We ran r2SCAN on C-site P at the C core of the 90° Lomer dislocation in SiC (F4̄3m) (Burgers vector 1/2⟨110⟩, line along ⟨110⟩, glide plane (001), core structure: 5/7 ring, one defect per 12.3 Å of line) (remark: the crystal between the cell's cores is strongly sheared) and found that its shortest bond length of P at the dislocation core in the +1 charge state is 2.18 Å, its q_Löwdin(P) at the dislocation core, defect charge q = +1 is -0.10 e, its distance r from the core center, most stable site, charge state +1 is 2.7 Å and its excess Voronoi volume of its most stable site in the clean dislocation core, for charge state +1 is 12.5 %.